Calculated properties

* TiSn3O8 (Cmmm), neutral Sn vacancy (site 2 of 2), 24-atom cell: DFT-PBEsol (remark: doubtful) total spin magnetic moment of the cell 3.943 Bohr magnetons, largest atomic spin magnetic moment 0.571 Bohr magnetons
* beta-N₄Si₃ (P6₃/m), C on the N site (site 2 of 2), substitution level 1/16: DFT-PBE total spin magnetic moment of the cell 1 Bohr magnetons, largest atomic spin magnetic moment 0.359 Bohr magnetons
* ordered MoS₁.₇₅Te₀.₂₅ (Pm), Fe on the Mo site (site 1 of 4), Fe doping level: 25%: PBEsol+U (remark: doubtful: the moment doesn't fit the electron count, so bands are partly filled on this k-mesh) total spin magnetic moment of the cell 2.228 Bohr magnetons, largest atomic spin magnetic moment 2.836 Bohr magnetons
* ordered Cd₀.₂₅Zn₀.₇₅O (P3m1), neutral missing Zn atom (site 1 of 3), supercell size: 32 atoms: DFT-PBEsol (remark: doubtful: the moment doesn't fit the electron count, so bands are partly filled on this k-mesh) total spin magnetic moment of the cell 1.744 Bohr magnetons, largest atomic spin magnetic moment 0.284 Bohr magnetons